Ga3 P5 Sb2 [R3m] by PBEsol → ρ$_{calc}$ 4.371 g/cm3, average distance from each atom to its closest neighbor 2.431 Å, lattice parameter along the a axis 3.827 Å, lattice parameter c 54.60 Å, ⟨d⟩ from the Sb site to its 4 NNs 2.706 Å